At the r2SCAN level, a Ga atom (bonded to 4 O; 3.88 Å from the defect) at an O vacancy holding one H (charge -1; as H on metal; the missing O was bonded to 3 In and 1 Zn; nearest metals Zn at 1.5 Å, Zn at 1.7 Å, Zn at 1.8 Å, Zn at 2.4 Å and Zn at 3.2 Å) in amorphous InGaZnO4 (remark: such values missed their lab check; a learned potential made the glass; metals trap two of the electrons, and in HSE06 such forms are almost never as stable as charge +1; includes a lasting rearrangement of the glass) shows a ⁷¹Ga QCC (C_Q) of -9.4 MHz and a quadrupolar asymmetry of 0.43. At the r2SCAN level, a Ga atom (bonded to 4 O; 3.59 Å from the defect) at an O vacancy holding two H (charge 0; as two H on metals; the missing O was bonded to 3 In and 1 Zn; nearest metals In at 2.0 Å, In at 2.2 Å, In at 2.3 Å, Zn at 3.1 Å and Ga at 3.6 Å) in a-InGaZnO (In:Ga:Zn = 2:1:1) (remark: such values missed their lab check; a learned potential made the glass) shows a ⁷¹Ga QCC (C_Q) of -8.3 MHz and a quadrupolar asymmetry of 0.35. According to HSE06 on r2SCAN geometries, a Ga atom (bonded to 4 O; 3.97 Å from the defect) at an O vacancy holding one H (charge -1; as H on metal; the missing O was bonded to 3 In and 1 Ga; nearest metals Ga at 2.3 Å, In at 2.3 Å, In at 2.4 Å, In at 2.5 Å and Zn at 3.1 Å) in a-InGaZnO (In:Ga:Zn = 1:2:1) (remark: such values missed their lab check; a learned potential made the glass; it may ionize in a larger cell; metals trap two of the electrons, and in HSE06 such forms are almost never as stable as charge +1; includes a lasting rearrangement of the glass; the sign means little, as η is near 1) has a ⁷¹Ga QCC (C_Q) of 13.3 MHz. According to r2SCAN, a Ga atom (bonded to 4 O; 3.98 Å from the defect) at an O vacancy holding one H (charge -1; as H on metal; the missing O was bonded to 1 Ga and 3 Zn; nearest metals Zn at 1.4 Å, Zn at 1.9 Å, Zn at 2.0 Å, Ga at 2.3 Å and Zn at 3.3 Å) in a-Ga-Zn-O (cation ratio Ga:Zn = 1:5) (remark: such values missed their lab check; a learned potential made the glass; it may ionize in a larger cell; metals trap two of the electrons, and in HSE06 such forms are almost never as stable as charge +1; the sign means little, as η is near 1) has a ⁷¹Ga QCC (C_Q) of 18.4 MHz and a quadrupolar asymmetry of 0.90. According to HSE06 on r2SCAN geometries, a Ga atom (bonded to 4 O at 1.84 to 1.87 Å) in amorphous In-Ga-Zn oxide (In:Ga:Zn = 1:3:2) (defect-free, quenched sample 7) (remark: such values missed their lab check; a learned potential made the glass) has a ⁷¹Ga QCC (C_Q) of -8.2 MHz. At the LAK on r2SCAN geometries level, a Ga atom (bonded to 4 O; 3.22 Å from the defect) at an O vacancy (charge 0; the missing O was bonded to 3 In; nearest metals In at 1.8 Å, In at 2.0 Å, In at 2.0 Å, Ga at 3.2 Å and In at 3.6 Å) in a-In-Ga-O (cation ratio In:Ga = 1:1) (remark: such values missed their lab check; a learned potential made the glass) shows a ⁷¹Ga QCC (C_Q) of 18.4 MHz. According to r2SCAN, a Ga atom (bonded to 4 O at 1.79 to 1.86 Å) in a-InGaZnO (In:Ga:Zn = 1:1:4) (quenched, defect-free, sample ID 4) (remark: such values missed their lab check; a learned potential made the glass) has a ⁷¹Ga QCC (C_Q) of 13.2 MHz and a quadrupolar asymmetry of 0.56. According to r2SCAN, a Ga atom (bonded to 4 O; 2.62 Å from the defect) at interstitial H (charge -1; as a hydroxyl; nearest metals Ga at 2.4 Å, Ga at 2.5 Å, Ga at 2.5 Å, Ga at 2.6 Å and Ga at 2.9 Å) in glassy Ga2O3 (remark: such values missed their lab check; a learned potential made the glass; metals trap two of the electrons, and in HSE06 such forms are almost never as stable as charge +1) has a ⁷¹Ga QCC (C_Q) of 21.4 MHz and a quadrupolar asymmetry of 0.76. According to r2SCAN, a Ga atom (bonded to 4 O; 3.53 Å from the defect) at interstitial H (charge -1; as a hydroxyl; nearest metals Zn at 2.3 Å, Ga at 2.3 Å, Ga at 2.5 Å, Ga at 3.2 Å and Zn at 3.3 Å) in a-Ga-Zn-O (cation ratio Ga:Zn = 1:1) (remark: such values missed their lab check; a learned potential made the glass; it may ionize in a larger cell; metals trap two of the electrons, and in HSE06 such forms are almost never as stable as charge +1; includes a lasting rearrangement of the glass) has a ⁷¹Ga QCC (C_Q) of -14.1 MHz and a quadrupolar asymmetry of 0.31. At the r2SCAN with semicore states level, a Ga atom (bonded to 4 O at 1.80 to 1.87 Å) in amorphous In-Ga-Zn oxide (In:Ga:Zn = 3:1:2) (defect-free, quenched sample 1) (remark: such values missed their lab check; a learned potential made the glass) shows a ⁷¹Ga QCC (C_Q) of -18.0 MHz. At the r2SCAN level, a Ga atom (bonded to 5 O; 3.22 Å from the defect) at interstitial H (charge -1; as H on metal; nearest metals Zn at 1.7 Å, Zn at 1.7 Å, Ga at 2.5 Å, Zn at 3.0 Å and Ga at 3.2 Å) in a-InGaZnO (In:Ga:Zn = 1:1:2) (remark: such values missed their lab check; a learned potential made the glass; usually not the lowest form at this charge) shows a ⁷¹Ga QCC (C_Q) of -9.1 MHz and a quadrupolar asymmetry of 0.76. According to r2SCAN, a Ga atom (bonded to 4 O; 3.07 Å from the defect) at interstitial H (charge +1; as a hydroxyl; nearest metals Ga at 2.4 Å, In at 2.6 Å, In at 2.9 Å, Zn at 3.0 Å and Ga at 3.1 Å) in a-InGaZnO (In:Ga:Zn = 2:3:1) (remark: such values missed their lab check; a learned potential made the glass; includes a lasting rearrangement of the glass) has a ⁷¹Ga QCC (C_Q) of -15.7 MHz and a quadrupolar asymmetry of 0.84.